We ran DFT-r2SCAN on Mn2TcB (No. 62) and found that its formation energy is -0.27 eV/atom.
We ran r2SCAN+U on VMn2O5 (No. 15) and found that its shear modulus is 55 GPa and its Young's modulus is 142 GPa.
We ran r2SCAN+U on Mn3Zn5O8 (No. 6) and found that its computed least direct gap is 0.87 eV.
We ran DFT-r2SCAN on GaMnSi (No. 43) and found that its largest atomic moment is 2.15 μB, its magnetisation is 0.00 T and its lead of parallel spins over the best other order is -170 meV per magnetic atom.
When Al3C2N (No. 166) is calculated with DFT-r2SCAN, the density is 3.01 g/cm³, the energy above competing phases is 167 meV/atom, the cohesive energy is 5.64 eV/atom and the states at Fermi level is 0.07 per eV per atom.
When a (11-20)-oriented rhombohedral bismuth ferrite surface (No. 161) is calculated with r2SCAN+U, the surface energy is 1.14 J/m2.
We ran DFT-HSE06 on TcTe2O6 (No. 113) and found that its computed least direct gap is 2.58 eV.
When gold(I) fluoride (No. 63) is calculated with DFT-r2SCAN, the net magnetic moment is 0.00 μB/atom.
We ran r2SCAN+U on PdCu3O4 (No. 47) and found that its largest atomic moment is 0.66 μB, its magnetisation is 0.00 T and its lead of parallel spins over the best other order is -41.6 meV per magnetic atom.
When Co2Fe2VO10P (No. 5) is calculated with r2SCAN+U, the bulk modulus is 132 GPa.
When AlTi4C3 (No. 194) is calculated with DFT-r2SCAN, the net magnetic moment is 0.00 μB/atom.
When Ru3B (No. 182) is calculated with DFT-r2SCAN, the volume is 12.3 Å³/atom.
We ran DFT-r2SCAN on Ni9Ge (No. 65) and found that its shear modulus is 95 GPa and its Young's modulus is 247 GPa.
When BPTeSe3 (P1) is calculated with r2SCAN+rVV10, the net magnetic moment is 0.00 μB/atom.
Measurements on Al2O3 (phase not stated) find a cohesive energy of 6.389 eV per atom (atomization enthalpy at 298 K, thermochemical cycle). When θ-alumina (No. 12) is calculated with AFQMC on cohesion (with the RPA's size correction), the cohesive energy by AFQMC is 6.42 eV per atom and the share of the cohesive energy that comes from correlation is 29 %.
We ran DFT-r2SCAN on MoMn2C (Pnma) and found that its shear modulus is 98 GPa and its Young's modulus is 249 GPa.
We ran DFT-r2SCAN on Ru3Ta2 (No. 139) (remark: the magnetic order is undecided) and found that its largest atomic moment is 0.26 μB, its magnetisation is 0.07 T, its size of the spin polarisation at Fermi level is 43 % and its lead of parallel spins over the best other order is 1 meV per magnetic atom.
We ran r2SCAN+rVV10 on CrIr2O7 (Immm) (remark: the magnetic order is undecided) and found that its largest atomic moment is 0.89 μB, its magnetisation is 0.14 T, its size of the spin polarisation at Fermi level is 20 % and its lead of parallel spins over the best other order is 0.0 meV per magnetic atom.
When TaSnCu2Te5 (No. 186) is calculated with r2SCAN+rVV10, the computed band gap is 0.00 eV.
When MoIrAl3 (Pnma) is calculated with DFT-r2SCAN, the formation energy is -0.60 eV/atom.
We ran DFT-r2SCAN on the (110) surface of GeS2 (Ibam) and found that its ionization energy is 6.66 eV.
We ran r2SCAN+rVV10 on Bi5Ga3 (No. 160) and found that its computed band gap is 0.00 eV.
When GeSb2Se5 (No. 2) is calculated with HSE06+D3, the volume is 25.7 Å³/atom.
When MnCu5O4 (No. 12) is calculated with r2SCAN+U, the volume is 11.2 Å³/atom.
When InNiBaO4 (No. 59) is calculated with r2SCAN+U, the computed band gap is 0.62 eV.
We ran DFT-r2SCAN on a (1 1 0)-oriented Ga4Cr2Lu surface (No. 139) and found that its surface energy is 1.16 J/m2.
When NbCoSr3N4 (No. 15) is calculated with DFT-r2SCAN, the density is 4.85 g/cm³, the energy above competing phases is 206 meV/atom, the cohesive energy is 4.82 eV/atom and the states at Fermi level is 0.06 per eV per atom.
We ran r2SCAN+U on CrPtYO5 (No. 139) and found that its density is 5.89 g/cm³ and its energy above competing phases is 296 meV/atom.
When a (10-11)-oriented rhombohedral boron carbide surface is calculated with DFT-r2SCAN (remark: may be polar), the surface energy is 3.10 J/m2.
When BaSiBi (No. 63) is calculated with DFT-r2SCAN, the volume is 33.6 Å³/atom.
When Hg3Cd4Te6I2 (P3m1) is calculated with G0W0 with spin-orbit coupling, the computed band gap is 1.45 eV.
When TaReB (Cmcm) is calculated with DFT-r2SCAN, the bulk modulus is 331 GPa.